DFT results

TiAlN2 [P3m1]
functional: PET-OMat-S (machine-learned potential)
elastic stiffness coefficient c44: 73.23 GPa

YScAl2O6 [P-3m1]
functional: SevenNet-l3i5 (machine-learned potential)
elastic stiffness coefficient c44: 127.9 GPa
VRH Poisson's ratio: 0.295
longitudinal sound velocity v_l (polycrystalline): 8.383 km/s
transverse sound velocity v_t of the polycrystalline aggregate: 4.520 km/s
Debye temperature (elastic): 669.2 K

YGaN2 [P-4m2]
functional: SevenNet-0 (machine-learned potential)
elastic stiffness coefficient c44: 36.82 GPa
VRH Poisson's ratio: 0.359
longitudinal sound velocity v_l (polycrystalline): 5.558 km/s
transverse sound velocity v_t of the polycrystalline aggregate: 2.608 km/s
Debye temperature (elastic): 352.8 K

K2NiF4-type Sr2HfO4, at 4 GPa
functional: PET-OMAD-S (machine-learned potential)
elastic stiffness coefficient c44: 65.80 GPa

GdYO2 [R3m]
functional: MACE-MPA-0 (machine-learned potential)
elastic stiffness coefficient c44: 26.01 GPa
VRH Poisson's ratio: 0.339
longitudinal sound velocity v_l (polycrystalline): 4.529 km/s
transverse sound velocity v_t of the polycrystalline aggregate: 2.235 km/s
Debye temperature (elastic): 278.8 K

Y2Sc2AlN5 [R-3m]
functional: MACE-MPA-0+D3(BJ) (machine-learned potential)
elastic stiffness coefficient c44: 130.3 GPa
VRH Poisson's ratio: 0.220
longitudinal sound velocity v_l (polycrystalline): 8.426 km/s
transverse sound velocity v_t of the polycrystalline aggregate: 5.047 km/s
Debye temperature (elastic): 728.8 K

AlGaP2 [P3m1]
functional: GFN1-xTB (tight binding)
elastic stiffness coefficient c44: 30.40 GPa

MgGeN2 [P3m1]
functional: PET-OMat-S (machine-learned potential)
elastic stiffness coefficient c44: 57.30 GPa

WGeSi [I4mm]
functional: PET-MAD-S 1.6 (machine-learned potential)
elastic stiffness coefficient c44: 153.7 GPa

IrCu7 [P4/mmm]
functional: SevenNet-l3i5 (machine-learned potential)
elastic stiffness coefficient c44: 72.85 GPa

Al3NPAs [P3m1]
functional: MACE-MPA-0 (machine-learned potential)
elastic stiffness coefficient c44: 33.75 GPa
VRH Poisson's ratio: 0.343
theoretical Vickers hardness (H_v, empirical model): 5.080 GPa
longitudinal sound velocity v_l (polycrystalline): 6.710 km/s
transverse sound velocity v_t of the polycrystalline aggregate: 3.278 km/s
Debye temperature (elastic): 420.2 K

Ba4TeSe3 [Pm-3m]
functional: PBE
elastic stiffness coefficient c44: 14.28 GPa
VRH Poisson's ratio: 0.254
longitudinal sound velocity v_l (polycrystalline): 3.509 km/s
transverse sound velocity v_t of the polycrystalline aggregate: 2.015 km/s
Debye temperature (elastic): 196.8 K